DFT results

r2SCAN predicts that SrCu2BiF8 [P-1] has a maximum site-projected spin moment of 0.432 μB. MS-B86bl predicts that Zr3Au2 [I4/mmm] has a V/N of 20.5 Å3/atom. PET-MAD-S 1.6 (machine-learned potential) predicts that Ba4AsS3 [Pm-3m, cubic] (+2.4% (111) biaxial strain) has a strain energy of 8.734 meV per atom and a mean biaxial stress (tension positive) of 1.685 GPa. MS-B86bl gives VPt7Ge2 [I4/mmm, tetragonal] a calculated band gap of 0.00 eV. r2SCAN predicts that NiPd3InSn [P3m1, trigonal] has a calculated band gap of 0.00 eV. HSE06+D3 gives Hf2Zr2S7Se [P3m1, trigonal] (uniaxial strain ∥ [0001]: +2%, transverse dimensions constant) a mean nearest-neighbor separation of 2.556 angstrom, a minimum distance from Zr to its nearest neighbors of 2.542 angstrom and a maximum first-shell bond length around zirconium of 2.673 angstrom. PBEsol gives Ba3Au4In2 [C2/m, monoclinic] (uniaxial strain ∥ [010]: -2.4%, transverse dimensions constant) a near-Fermi-level density of states (DOS, window half-width ≈ 0.2 eV) of 0.653 states/eV per atom, a strain energy of 4.470 meV per atom and a longitudinal stress in uniaxial tension (+) or compression (−) of -2.026 GPa. HSE06+D3 gives CTe2 [Pnma] (remark: doubtful: two programs disagree under rVV10) a unit-cell edge length a of 9.365 angstrom. HSE06+D3(BJ) predicts that ZrTeClI [R3m] has a calculated direct band gap of 1.246 eV and a hole effective mass (harmonic mean over directions) of 0.764 m_0. r2SCAN predicts that CaLa2CoBi [Imma, orthorhombic] (+1% (001) biaxial strain) has a near-Fermi-level density of states (DOS, window half-width ≈ 0.2 eV) of 0.632 states/eV per atom, a strain energy of 1.827 meV per atom and a mean biaxial stress (tension positive) of 0.972 GPa. HISS gives C20H16Br2 [P-1, triclinic] (+1.5% (001) biaxial strain, out-of-plane dimension fixed) an effective mass of electrons of 1.67 m_0. PBEsol gives TaW4MoN6 [P-6m2, hexagonal] a V/N of 10.1 Å3/atom. PBEsol predicts that Pt3AuBi8 [R-3, rhombohedral] has a V/N of 25.9 Å3/atom. HSE06 predicts that BaCaMnO4 [I4mm] (+0.5% uniaxial strain along [001]) has a maximum site-projected spin moment of 2.704 μB. TASK predicts that WMoAs2Br2 [P3m1, trigonal] (+2% (0001) biaxial strain, out-of-plane dimension fixed) has a hole effective mass (harmonic mean over directions) of 5.637 m_0. r2SCAN predicts that Cs2AgCl [Cmcm] has a V/N of 44.6 Å3/atom.